Computed values

compound	space group	case	method	remark	calculated VBM–CBM gap [eV]
RuFe	Cmmm	at 16 GPa	DFT (r2SCAN)	-	0.0
CdHgSe2	P-4m2, tetragonal	-	DFT (r2SCAN)	doubtful: the gap is so narrow that the bands may be crossed or inverted	0.1
Hf2ZrN2	R-3m, rhombohedral	-	DFT-PBE	-	0.0
BeZnS2	R3m	-	DFT-PBEsol	-	2.7